DFT results

With hybrid DFT (HSE06), we obtain for a Sn atom occupying an In lattice site (SnIn) in rhombohedral CdInPS (space group R3m) a (+/0) defect level above the top of the valence band of 1.56 eV and a (+/0) defect level below the bottom of the conduction band of 0.01 eV.

With DD-RSH-CAM, we obtain for a K atom occupying a Ba lattice site (KBa) in orthorhombic Ba2Ge (space group Pnma) (site 4c at 0.02 0.25 0.17) a (0/-) defect level above the top of the valence band of 0.00 eV and a (0/-) defect level below the bottom of the conduction band of 0.19 eV.

Calculations on a Sb vacancy (VSb) in orthorhombic CuScSb2S5 (space group Cmc2_1) (site 4a at 0 0.35 0.78) with r²SCAN+rVV10 with HSE06 band edges (remark: further charges may be stable) yield a (+/-) defect level above the top of the valence band of 0.31 eV, a (+/-) defect level below the bottom of the conduction band of 1.27 eV, a (-/3-) defect level above the top of the valence band of 0.68 eV and a (-/3-) defect level below the bottom of the conduction band of 0.90 eV.

With DD-RSH-CAM, we obtain for interstitial Ge in ilmenite-type ZnGeO3 (space group R-3) (remark: further charges may be stable) a (4+/2+) defect level above the top of the valence band of 4.28 eV, a (4+/2+) defect level below the bottom of the conduction band of 1.55 eV, a (2+/0) defect level above the top of the valence band of 5.30 eV and a (2+/0) defect level below the bottom of the conduction band of 0.53 eV.

Calculations on a Nb atom occupying a Mo lattice site (NbMo) in tetragonal strontium molybdate with hybrid DFT (HSE06) (remark: further charges may be stable) yield a (+/-) defect level above the top of the valence band of 1.50 eV and a (+/-) defect level below the bottom of the conduction band of 3.74 eV.

With r²SCAN with HSE06 band edges, we obtain for Ga vacancy in luzonite Ga3AlAs4 (space group P-43m) (remark: further charges may be stable) a (3+/+) defect level above the top of the valence band of 0.26 eV, a (3+/+) defect level below the bottom of the conduction band of 1.40 eV, a (+/-) defect level above the top of the valence band of 0.26 eV, a (+/-) defect level below the bottom of the conduction band of 1.40 eV, a (-/2-) defect level above the top of the valence band of 0.68 eV and a (-/2-) defect level below the bottom of the conduction band of 0.98 eV.

Calculations on a F atom occupying a Te lattice site (FTe) in rhombohedral BiSb3Te6 (space group R-3m) (site 18h at 0.16 0.84 0.12) with r²SCAN+rVV10 with HSE06 band edges (remark: further charges may be stable) yield a (+/-) defect level above the top of the valence band of 0.29 eV and a (+/-) defect level below the bottom of the conduction band of 0.23 eV.

With r²SCAN+rVV10 with HSE06 band edges, we obtain for a N atom occupying a S lattice site (NS) in orthorhombic Ge2S3 (space group Pnma) (site 4c at 0.27 0.25 0.71) (remark: further charges may be stable) a (+/-) defect level above the top of the valence band of 0.12 eV and a (+/-) defect level below the bottom of the conduction band of 0.87 eV.

With DD-RSH-CAM, we obtain for Nb on Ti's site in β-Al2TiO5 (space group Cmcm) (remark: further charges may be stable) a (+/0) defect level above the top of the valence band of 4.69 eV and a (+/0) defect level below the bottom of the conduction band of 1.90 eV.

With hybrid DFT (HSE06), we obtain for a Cl atom occupying an O lattice site (ClO) in monoclinic SrO2 (strontium peroxide) (space group C2/c) a (+/0) defect level above the top of the valence band of 1.89 eV, a (+/0) defect level below the bottom of the conduction band of 3.28 eV, a (0/-) defect level above the top of the valence band of 2.04 eV and a (0/-) defect level below the bottom of the conduction band of 3.14 eV.

Calculations on a Li atom occupying a Mg lattice site (LiMg) in monoclinic Cu2MgSiTe3S (space group Cm) with r²SCAN+rVV10 with HSE06 band edges yield a (0/-) defect level above the top of the valence band of 0.06 eV and a (0/-) defect level below the bottom of the conduction band of 1.66 eV.

Calculations on a Se-on-Ge antisite (SeGe) in triclinic Ge8Se7S (space group P-1) (site 2i at 0.35 0.46 0.12) with r²SCAN+rVV10 with HSE06 band edges (remark: further charges may be stable) yield a (0/2-) defect level above the top of the valence band of 0.73 eV and a (0/2-) defect level below the bottom of the conduction band of 0.68 eV.

With r²SCAN with HSE06 band edges, we obtain for an interstitial H atom (H_i) in monoclinic La2ZnPtO6 (space group P2_1/c) a (+/-) defect level above the top of the valence band of 2.35 eV and a (+/-) defect level below the bottom of the conduction band of 0.99 eV.

With r²SCAN with HSE06 band edges, we obtain for a Ba vacancy (VBa) in orthorhombic Ba2Nb2O7 (space group Cmc2_1) (site 4a at 0 0.05 0) a (2+/+) defect level above the top of the valence band of 0.65 eV, a (2+/+) defect level below the bottom of the conduction band of 3.61 eV, a (+/0) defect level above the top of the valence band of 1.08 eV, a (+/0) defect level below the bottom of the conduction band of 3.18 eV, a (0/2-) defect level above the top of the valence band of 1.22 eV and a (0/2-) defect level below the bottom of the conduction band of 3.04 eV.

With r²SCAN+rVV10 with HSE06 band edges, we obtain for Mg on In's site in AgMg2InSe4 (space group Cm) (remark: further charges may be stable) a (0/-) defect level above the top of the valence band of 0.43 eV and a (0/-) defect level below the bottom of the conduction band of 0.72 eV.

With hybrid DFT (HSE06), we obtain for Cl on O's site in Cu2MgO4 (space group I41/a) a (+/0) defect level above the top of the valence band of 1.64 eV and a (+/0) defect level below the bottom of the conduction band of 0.47 eV.